Computed values

InGaAl₂N₄ in #6 | r2SCAN | frequency of the lowest Γ-point optical mode (negative values denote imaginary frequencies): 120.5 1/cm | mean clamped-ion dielectric constant: 5.144 | long-wavelength refractive index n∞ averaged over polarisation directions: 2.268